Computed values

Crystal; Space group; System; Method; Remark; Result
RhSn2; I4/mcm, No. 140; r2SCAN-relaxed structure; LAK; -; "specific Sharvin conductance, (001) plane 0.431 ×10¹⁵ S/m²; specific Sharvin conductance, (100) plane 0.562 ×10¹⁵ S/m²; specific Sharvin conductance, (110) plane 0.519 ×10¹⁵ S/m²; specific Sharvin conductance, (101) plane 0.480 ×10¹⁵ S/m²; specific Sharvin conductance, (111) plane 0.490 ×10¹⁵ S/m²"
high-temperature LaIr2Si2; -; r2SCAN-relaxed structure; DFT-PBEsol; -; "specific Sharvin conductance, (001) plane 0.240 ×10¹⁵ S/m²; specific Sharvin conductance, (100) plane 0.586 ×10¹⁵ S/m²; specific Sharvin conductance, (110) plane 0.589 ×10¹⁵ S/m²; specific Sharvin conductance, (101) plane 0.562 ×10¹⁵ S/m²; specific Sharvin conductance, (111) plane 0.573 ×10¹⁵ S/m²"
NiZnSb; F-43m; r2SCAN structure; r2SCAN+SOC; -; "specific Sharvin conductance, (001) plane 0.738 ×10¹⁵ S/m²; specific Sharvin conductance, (110) plane 0.731 ×10¹⁵ S/m²; specific Sharvin conductance, (111) plane 0.775 ×10¹⁵ S/m²"
ordered Mg0.625Hg0.375; P6_3/mcm, No. 193; r2SCAN-relaxed structure; LAK; -; "specific Sharvin conductance, (0001) plane 0.464 ×10¹⁵ S/m²; specific Sharvin conductance, (10-10) plane 0.416 ×10¹⁵ S/m²; specific Sharvin conductance, (11-20) plane 0.417 ×10¹⁵ S/m²; specific Sharvin conductance, (10-11) plane 0.458 ×10¹⁵ S/m²"
HfWSi; Pnma, No. 62; r²SCAN meta-GGA geometry, axes labelled c, a, b from longest to shortest; r2SCAN+SOC; -; specific Sharvin conductance, (111) plane 0.266 ×10¹⁵ S/m²
L10 CuAu; -; -; DFT (r2SCAN); "not checked against measurements; the lattice has imaginary phonons at 295 K in one or more functionals"; "specific Sharvin conductance, (001) plane 0.876 ×10¹⁵ S/m²; specific Sharvin conductance, (100) plane 0.997 ×10¹⁵ S/m²; specific Sharvin conductance, (110) plane 0.944 ×10¹⁵ S/m²; specific Sharvin conductance, (101) plane 0.916 ×10¹⁵ S/m²; specific Sharvin conductance, (111) plane 0.963 ×10¹⁵ S/m²; average Sharvin conductance per unit area over all plane orientations 0.942 ×10¹⁵ S/m²"
LiRh2Ge; Fm-3m, No. 225; r2SCAN-relaxed structure; LAK; -; "specific Sharvin conductance, (001) plane 0.693 ×10¹⁵ S/m²; specific Sharvin conductance, (110) plane 0.672 ×10¹⁵ S/m²; specific Sharvin conductance, (111) plane 0.680 ×10¹⁵ S/m²"
MnP-type molybdenum monoarsenide; -; r²SCAN meta-GGA geometry, axes labelled c, a, b from longest to shortest; r2SCAN+SOC; -; "specific Sharvin conductance, (001) plane 0.304 ×10¹⁵ S/m²; specific Sharvin conductance, (100) plane 0.442 ×10¹⁵ S/m²; specific Sharvin conductance, (010) plane 0.404 ×10¹⁵ S/m²; specific Sharvin conductance, (110) plane 0.416 ×10¹⁵ S/m²; specific Sharvin conductance, (101) plane 0.386 ×10¹⁵ S/m²; specific Sharvin conductance, (011) plane 0.390 ×10¹⁵ S/m²"